With DFT-r2SCAN, we obtain for a Ga atom (bonded to 4 O; 2.74 Å from the defect) at an O vacancy with one H 3.4 Å away (charge -1; as H on metal; the missing O was bonded to 1 Ga and 2 Zn; the metals nearest to the vacant site are Zn at 1.6 Å, Zn at 1.7 Å, Zn at 2.1 Å, Zn at 2.2 Å and Zn at 3.3 Å) in amorphous mixed oxide of indium, gallium and zinc in the atomic proportions 1:1:4 (remark: not checked against measurements; a learned potential made the glass; it may ionize in a larger cell; metals trap two of the electrons, and in HSE06 such forms are almost never as stable as charge +1; includes a lasting rearrangement of the glass; without the cell's charged background, about 0.2 eV higher per unit of positive charge; with the core hole its sign may differ) an initial-state contribution to the Ga 1s binding energy shift from the average over Ga atoms in the defect-free film of -0.07 eV and a change in the atom's initial-state Ga 1s binding energy on introducing the defect of -0.14 eV. With r2SCAN on HSE06 geometries, we obtain for the Sc_{Hf}–La_{Zr} center in HfZrO4 [Pc, monoclinic] (polar orthorhombic phase, Hf and Zr in alternate (001) planes, charge -1, spin 1/2, about C1 symmetry, nucleus: O with 1 Zr at 2.11 Å, 2 Hf at 2.13 to 2.25 Å and 1 La at 2.46 Å, 4.68 Å from the atom with the most spin) (remark: this charge is never the stable one) an eQV_zz/h at the ¹⁷O nucleus of -1.51 MHz and a spin-up minus spin-down electron count in the atom's Voronoi cell of 0.020 electrons. Calculations on the Si adatom on Ni/Si-terminated δ-Ni2Si(101) (ideal bulk truncation, energetically most favorable termination) with RPBE + transition-state theory with r2SCAN vibrations (remark: the same calculation in r2SCAN missed its lab check on pure metals' adatoms) yield a base-10 logarithm of the defect diffusion coefficient (cm²/s) parallel to [010] at 300 °C of -8.6, a base-10 logarithm of the surface mass-transport coefficient δD in cm³ s⁻¹ in the [010] direction at 100 °C, stoichiometric material of -24.5, a base-10 logarithm of the surface mass-transport coefficient δD in cm³ s⁻¹ in the [010] direction at 300 °C, stoichiometric material of -19.8 and a base-10 logarithm of the surface mass-transport coefficient δD in cm³ s⁻¹ in the [010] direction at 400 °C, stoichiometric material of -18.4. With TASK, we obtain for near-interface Al vacancy in Al2O3/Al0.25Ga0.75N(0001) (6.0 Å deep in Al0.25Ga0.75N from interface 1, the Ga-polar (0001) face of Al0.25Ga0.75N in contact with Al2O3, 4-fold N coordinated) (remark: one site in one model; shallow levels aren't counted; the defect moves or rebonds away from this site) a stable charge state q at EF = EV (Al0.25Ga0.75N) of 3 e and a q(EF = E_CBM), Al0.25Ga0.75N of -3 e. Calculations on the point defect Sc_{Hf} in HfO2 [P42/nmc, tetragonal] with DFT-HSE06 yield an off-center displacement of Sc (charge state +1) of 0.16 Å. Calculations on a Ga atom (neighbours O at 1.81, 1.95 and 1.96 Å; H at 1.54 Å; nearest metal Ga at 3.11 Å; 1.54 Å from the defect) at an O vacancy holding one H (charge -1; as H on metal; the missing O was bonded to 3 Ga; nearest metals Ga at 1.9 Å, Ga at 2.2 Å, Ga at 2.5 Å, Ga at 2.5 Å and Ga at 2.9 Å) in amorphous indium gallium oxide with an atomic In:Ga ratio of 1:2 with LAK ΔSCF on r2SCAN geometries (remark: not checked against measurements; a learned potential made the glass; metals trap two of the electrons, and in HSE06 such forms are almost never as stable as charge +1; includes a lasting rearrangement of the glass; without the cell's charged background, about 0.2 eV higher per unit of positive charge) yield a Ga 2p XPS binding energy shift vs. the mean over Ga atoms in the defect-free film of -0.19 eV. With ωB97M-V//ωB97X-D3(BJ), we obtain for the gas-phase ligand exchange Hf(N(CH3)2)4 + AlH(CH3)2 → HfH(N(CH3)2)3 + Al(N(CH3)2)(CH3)2 (remark: not checked against measurements) a reaction enthalpy ΔHr (298 K) of -4.2 kJ mol⁻¹, a molar Gibbs energy change on reaction at 100 °C and a pressure of 1 bar of 0.7 kJ mol⁻¹, a molar Gibbs energy change on reaction at 200 °C and a pressure of 1 bar of 0.9 kJ mol⁻¹, a molar Gibbs energy change on reaction at 300 °C and a pressure of 1 bar of 0.8 kJ mol⁻¹ and a molar Gibbs energy change on reaction at 400 °C and a pressure of 1 bar of 0.6 kJ mol⁻¹. With HSE06 on r2SCAN geometries, we obtain for an O atom (bonded to 3 Ga; 3.14 Å from the defect) at an O vacancy (charge 0; the missing O was bonded to 2 Ga and 1 Zn; nearest metals Zn at 1.3 Å, Ga at 1.6 Å, Ga at 2.8 Å, Ga at 3.2 Å and Ga at 3.5 Å) in amorphous gallium zinc oxide with an atomic Ga:Zn ratio of 2:1 (remark: such values missed their lab check; a learned potential made the glass; includes a lasting rearrangement of the glass) a ¹⁷O quadrupolar coupling constant C_Q of 5.76 MHz. With TASK, we obtain for Ge replacing In near the interface of an amorphous HfO2 layer on amorphous In3GaZn2O8 (layer: amorphous In3GaZn2O8, distance from interface 2: 0.7 Å, bonded atoms: 6 O) (remark: one site in one model; one charge is only metastable; the same calculation in HSE06 missed its lab check) a defect level (+1/0) above EV of a-In3GaZn2O8 of 3.26 eV. Calculations on the point defect Si_{Hf} in HfSiO4 [I41/amd, tetragonal] (μ_tot(q = -1) = 1 μB, μ_tot(q = -2) = 0 μB) with DFT-r2SCAN (remark: this method missed its lab check) yield a (1-/2-) level relative to the valence band maximum of 4.75 eV and a (1-/2-) level's depth below the conduction band minimum of 1.24 eV. Calculations on the gas-phase ion-pair formation e⁻ + AsMe2(NHtBu) → AsMe2⁻ + NHtBu⁺ (rearranged) + e⁻ with r2SCAN-D4//ωB97X-D3(BJ) (remark: not checked against measurements) yield a 0 K thermochemical limit for the reaction of 6.94 eV. With DFT-PBEsol, we obtain for the point defect O_{i} in InN (+1 charge state with 1 unpaired e⁻) (remark: from a small supercell, whose images affect the defect strongly; the host's gap nearly or wholly closes in this functional; rough, as an atom is too loosely held to be harmonic) a smallest eigenvalue of the on-site force-constant matrix of O of 1.7 eV/Å², an on-site IFC of O (intermediate axis) of 10.9 eV/Å² and a largest eigenvalue of the on-site force-constant matrix of O of 34.5 eV/Å².